Computed values

Crystal & Symmetry & System & Method & Remark & Result \\
\hline
MnV2O6 & C2/c & (110) surface, ending in O (out of VO) over V (out of VO) and 2 O & r²SCAN+U & - & shift of the outer O atoms toward the vacuum, relative to the slab midplane -0.06 Å \\
orthorhombic Sm$_3$Os(0 0 1) slab & Pnma, no. 62 & Os termination above Sm & DFT (r2SCAN) & - & shift of the outer Os atoms toward the vacuum, relative to the slab midplane -0.65 Å \\
Fe$_2$ErSi$_2$(103) slab & I4/mmm & outermost layer Fe, subsurface Si & DFT (r2SCAN) & - & shift of the outer Fe atoms toward the vacuum, relative to the slab midplane -0.37 Å \\
tetragonal HfZr$_4$N$_5$(3 1 0) slab & I4/m, no. 87 & HfZr$_4$N$_5$ termination above HfZr$_4$N$_5$ & DFT (r2SCAN) & - & shift of the outer N atoms toward the vacuum, relative to the slab midplane 0.07 Å; shift of the outer Zr atoms toward the vacuum, relative to the slab midplane -0.12 Å; shift of the outer Hf atoms toward the vacuum, relative to the slab midplane -0.13 Å \\
3R-calcium digermanide(10$\bar{1}$1) slab & - & Ge termination above Ca & DFT (r2SCAN) & - & shift of the outer Ge atoms toward the vacuum, relative to the slab midplane -0.12 Å \\
Ba4Mg(CN2)4F2 & P21/c & (001) surface, ending in BaN2 over C & DFT (r2SCAN) & - & shift of the outer N atoms toward the vacuum, relative to the slab midplane -0.15 Å; shift of the outer Ba atoms toward the vacuum, relative to the slab midplane -0.09 Å \\
C10H8N14Zn & P-1 & (1-10) surface, ending in N over half a plane of H, N (out of CN), CH (out of ZnC2H2N3), N, 2 C (out of C2N), N, N (out of C2N), C, H, ZnCHN3 (out of ZnC2H2N3), H, N, C (out of CN), half a plane of H, HN4, C, C and CH & r²SCAN+rVV10 & - & shift of the outer N atoms toward the vacuum, relative to the slab midplane 0.23 Å \\
Nb3S4 & P63/m & (11-20) surface, ending in half a plane of S over Nb & DFT (r2SCAN) & - & shift of the outer S atoms toward the vacuum, relative to the slab midplane 0.07 Å \\
KMo3Te3 & P63/m & (10-10) surface, ending in Te over K, Te and Mo & r²SCAN+rVV10 & - & shift of the outer Te atoms toward the vacuum, relative to the slab midplane 0.01 Å \\
orthorhombic CoNi$_2$(0 1 1) slab & Immm, no. 71 & Ni termination above Co & DFT (r2SCAN) & - & shift of the outer Ni atoms toward the vacuum, relative to the slab midplane -0.10 Å \\
monoclinic La$_2$GaN$_3$(0 1 0) slab & C2/c, no. 15 & half a plane of Ga$_4$N$_2$ termination above La$_2$N$_3$ & DFT (r2SCAN) & - & shift of the outer Ga atoms toward the vacuum, relative to the slab midplane -0.26 Å; shift of the outer N atoms toward the vacuum, relative to the slab midplane 0.04 Å \\
1T-vanadium(IV) selenide(10$\bar{1}$3) slab & - & Se termination above Se, V and Se & r²SCAN+rVV10 & - & shift of the outer Se atoms toward the vacuum, relative to the slab midplane -0.39 Å \\
orthorhombic FeCo$_2$B(1 0 0) slab & Pnma, no. 62 & Fe termination above B & DFT (r2SCAN) & - & shift of the outer Fe atoms toward the vacuum, relative to the slab midplane -0.18 Å \\
orthorhombic TiAl$_2$(1 3 1) slab & Cmmm, no. 65 & TiAl$_2$ termination above TiAl$_2$ & DFT (r2SCAN) & - & shift of the outer Ti atoms toward the vacuum, relative to the slab midplane -0.12 Å; shift of the outer Al atoms toward the vacuum, relative to the slab midplane 0.13 Å \\
rhombohedral Sc$_4$SeS$_2$(0001) slab & R$\bar{3}$m, no. 166 & half a plane of Se termination above Sc & DFT (r2SCAN) & - & shift of the outer Se atoms toward the vacuum, relative to the slab midplane -0.03 Å \\
C15 NaAu$_2$(1 0 0) slab & - & half a plane of Au termination above Na & DFT (r2SCAN) & - & shift of the outer Au atoms toward the vacuum, relative to the slab midplane -0.10 Å \\
orthorhombic Gd$_2$WO$_6$(1 2 0) slab & P2$_1$2$_1$2$_1$, no. 19 & half a plane of O termination above half a plane of O and O & DFT (r2SCAN) & - & shift of the outer O atoms toward the vacuum, relative to the slab midplane -0.05 Å \\
orthorhombic SrYAgTe$_3$(0 1 0) slab & Cmcm, no. 63 & Sr termination above 2 Te & r²SCAN+rVV10 & - & shift of the outer Sr atoms toward the vacuum, relative to the slab midplane -0.73 Å \\
Rh2FeSb & I4/mmm & (112) surface, ending in Rh2FeSb over Rh2FeSb & DFT (r2SCAN) & - & shift of the outer Fe atoms toward the vacuum, relative to the slab midplane -0.03 Å; shift of the outer Rh atoms toward the vacuum, relative to the slab midplane -0.18 Å; shift of the outer Sb atoms toward the vacuum, relative to the slab midplane 0.26 Å \\
orthorhombic Ba$_2$ReO$_5$(0 0 1) slab & Pnma, no. 62 & Ba termination above O & DFT (r2SCAN) & The ionisation energy lies outside the usual range, so it may be wrong & shift of the outer Ba atoms toward the vacuum, relative to the slab midplane -0.19 Å \\
epsilon-iron sesquioxide(1 2 0) slab & - & O (out of Fe$_2$O$_4$) termination above half a plane of O, half a plane of Fe$_2$O$_2$, half a plane of Fe$_4$O$_4$, half a plane of Fe$_2$O$_2$, half a plane of O, Fe, Fe$_2$O$_3$ (out of Fe$_2$O$_4$) and O & r²SCAN+U & - & shift of the outer O atoms toward the vacuum, relative to the slab midplane -0.08 Å \\
cubic LiRuIn$_2$(1 1 0) slab & Fm$\bar{3}$m, no. 225 & LiRuIn$_2$ termination above LiRuIn$_2$ & DFT (r2SCAN) & - & shift of the outer Li atoms toward the vacuum, relative to the slab midplane 0.14 Å; shift of the outer Ru atoms toward the vacuum, relative to the slab midplane -0.18 Å; shift of the outer In atoms toward the vacuum, relative to the slab midplane 0.08 Å \\
orthorhombic Sr2Ge & Pnma & (001) surface, ending in Sr over Ge & DFT (r2SCAN) & - & shift of the outer Sr atoms toward the vacuum, relative to the slab midplane -0.08 Å \\
monoclinic Gd(SO$_4$)(OH) & P2$_1$/c, no. 14 & (1 0 $\bar{1}$) facet, O (out of O$_4$H$_2$) termination above O (out of GdO), S, O, Gd (out of GdO), O, O$_3$H$_2$ (out of O$_4$H$_2$) and O & DFT (r2SCAN) & - & shift of the outer O atoms toward the vacuum, relative to the slab midplane -0.69 Å \\